First-principles data

| Compound | Space group | Case | Method | Remark | Result |
|---|---|---|---|---|---|
| tetragonal SrMnGe | P4/nmm | - | SevenNet-0 (machine-learned potential) | - | E_f -0.33 eV/atom |
| orthorhombic TiAg6Al6 | Immm | - | PET-OMat-S (machine-learned potential) | - | isotropic shear modulus μ (Hill approximation) 36.52 GPa; Hill-averaged Young's modulus 96.01 GPa; Poisson's ratio ν_H in the Hill approximation 0.314; polycrystalline longitudinal sound velocity 4.667 km s⁻¹; S-wave velocity of the polycrystalline material 2.428 km s⁻¹; Debye temperature from elastic wave velocities 310.6 K |
| tetragonal Ni5MgAs | P4/mmm | - | PBEsol | - | E_f -0.14 eV/atom |
| hexagonal ZrSiC2 | P63mc | - | LDA | - | harmonic mean of the directional hole effective masses 0.212 m_0 |
| tetragonal InGa4PSb4 | I-4 | - | HSE06 | - | V/N 28.0 Å^3/atom |
| Cd4GeSiO8 | P2/m | - | PBEsol | - | E_f -1.57 eV/atom |
| V5W4 | P-3m1 | - | r2SCAN | - | electronic DOS in a window of about ±0.2 eV centered on the Fermi energy 0.977 states/eV per atom |
| tetragonal Hf7Mo | P4/mmm | - | PBEsol | - | E_f 0.11 eV/atom |
| β-Zn2V2O7 | C2/m | - | r2SCAN | - | E_f -2.25 eV/atom |
| cubic spinel ZnGa2O4 | - | ε_biax = +0.5% in the (001) plane | PET-OMAD-S (machine-learned potential) | - | energy relative to the unstrained structure 0.379 meV/atom; avg. in-plane stress (+ = tension) 1.151 GPa |
| monoclinic Y2Pt6Al | C2/m | ε_biax = +1.5% in the (001) plane | LDA | - | electronic DOS in a window of about ±0.2 eV centered on the Fermi energy 0.421 states/eV per atom |
| tetragonal Nb3W4Mo | P4/mmm | - | PET-OMat-S (machine-learned potential) | - | isotropic shear modulus μ (Hill approximation) 78.91 GPa; Hill-averaged Young's modulus 213.3 GPa; elastic constant C11 382.8 GPa; elastic constant C12 170.7 GPa; elastic constant C13 168.1 GPa; elastic constant C33 375.1 GPa |
| tetragonal Ti2Cu3 | I4/mmm | ε_biax = -1% in the (001) plane | HSE06 | doubtful: the k-mesh, or the interpolation on it, may be too coarse | maximum site-projected spin moment 0.570 μB |
| hexagonal AsS | P63mc | - | rev-vdW-DF2 | - | electronic DOS in a window of about ±0.2 eV centered on the Fermi energy 0.814 states/eV per atom; average electron speed at the Fermi level 3.736 10⁵ m/s; relative energy vs. the C2/c polymorph 488.7 meV/atom |
| Co3Cd2 | P4/mmm | - | LDA | - | electronic DOS in a window of about ±0.2 eV centered on the Fermi energy 1.819 states/eV per atom; spin polarization near E_F -79.12 %; maximum site-projected spin moment 1.769 μB |
| tetragonal LiBGeS4 | I-4 | ordered, space group I-4, 78% unlike pairs | r2SCAN | - | relative energy vs. the I-4 ordering with 100% heteroatomic pairs 35.98 meV/atom |
| LiCdI3 | C2/m | - | r2SCAN+rVV10 | - | harmonic mean of the directional hole effective masses 0.816 m_0 |
| Ru4Cu2NiAl7 | C2/m | - | PBEsol | - | Debye temperature from elastic wave velocities 482.6 K |
| Sn3CdO4 | Amm2 | - | LDA | - | electronic DOS in a window of about ±0.2 eV centered on the Fermi energy 0.075 states/eV per atom |
| orthorhombic ScTiNi | Pnma | - | HSE06 | - | V/N 16.7 Å^3/atom |
| rhombohedral Pb7S5Se2 | R-3m | - | r2SCAN | - | calculated lowest direct bandgap 0.660 eV |
| RaPtCl6 | R-3m | - | PBEsol | doubtful | harmonic mean of the directional hole effective masses 2.951 m_0 |
| CsGeS3 | P-1 | - | r2SCAN | doubtful | harmonic mean of the directional hole effective masses 2.250 m_0 |
| monoclinic C12H6S6 | C2/c | - | r2SCAN+D3(BJ)-ATM+SOC | doubtful | harmonic mean of the directional hole effective masses 3.276 m_0 |
| triclinic C12H10Cl2CdN2O4 | P-1 | - | r2SCAN+D3(BJ) | - | calculated lowest direct bandgap 2.868 eV |
| Fe6Co2PdNi | P4mm | - | r2SCAN | - | electronic DOS in a window of about ±0.2 eV centered on the Fermi energy 0.499 states/eV per atom; spin polarization near E_F -53.00 %; maximum site-projected spin moment 3.290 μB |
| GaIn3N2Sb2 | Pm | - | LDA | - | electronic DOS in a window of about ±0.2 eV centered on the Fermi energy 0.281 states/eV per atom |
| trigonal Li2TiBr6 | P-31m | - | RS-DDH | - | calculated lowest direct bandgap 2.995 eV |
| tetragonal Ni5Co2Sn | I4/mmm | under an applied pressure of 5 GPa | PBEsol | - | V/N 11.2 Å^3/atom |
| tetragonal C5H12Te4 | I-4 | - | LDA | doubtful: it includes the strain energy of another functional's geometry | E_f 0.06 eV/atom |
| Ti2NbMn3 | P4/mmm | -2.25% uniaxial strain along [001], other dimensions held | PBEsol | - | electronic DOS in a window of about ±0.2 eV centered on the Fermi energy 0.858 states/eV per atom; energy relative to the unstrained structure 8.421 meV/atom; σ (uniaxial, tension positive) -9.150 GPa |
| triclinic C16H4F6P2S2 | P-1 | - | HSE06+D3 | - | calculated band gap 2.26 eV |